Calculated properties

r²SCAN gives CaNi₄B₄ [P4₂/n, tetragonal] an E_form of -0.35 eV atom⁻¹.

r²SCAN gives Ni₄AlGe₃ [Cm, monoclinic] a bulk modulus B of 155 GPa.

diffusion Monte Carlo on cohesion (with LDA's fixed nodes) gives Mg₅P₈ [C2/m, monoclinic] an atomisation energy per atom calculated with diffusion QMC of 3.12 eV atom⁻¹.

r²SCAN predicts that Co₃CdN [Pm3̄m, cubic] has a maximum local magnetic moment of 1.25 μB, a magnetization of 0.78 T, a magnitude of the spin polarisation P at the Fermi energy of 49 % and a min(E_non-FM) − EFM of 46 meV per magnetic atom.

HSE06 predicts that In₂Sn₃S₇ [P2₁/m, monoclinic] has an E (HSE06) of 56 GPa, a G of 23 GPa, a B (HSE06) of 35 GPa and a polycrystalline Poisson's ratio of 0.230.

r²SCAN gives Au₂RuSn [P4/mmm, tetragonal] a G of 52.6 GPa and a tensile modulus of 143 GPa.

r²SCAN gives the (201) face of orthorhombic ScRuSi a surface energy per unit area of 1.84 J/m2.

HSE06 gives CaAl₂O₄ [P2₁/m, monoclinic] a calculated minimum direct energy gap of 6.91 eV.

r2SCAN+rVV10 gives Cu2CdGeSe3S [Cm] a calculated band gap of 0.32 eV.

r²SCAN predicts that Mn3Se2S4 [P21/c] has a G of 35 GPa and a tensile modulus of 89 GPa.

r²SCAN predicts that MgSnF₆ [R3̄, rhombohedral] has an E_form of -3.17 eV atom⁻¹.

r2SCAN+rVV10 predicts that SrInBi₂ [P4/mmm, tetragonal] has a volume per atom of 30.6 Å³ per atom.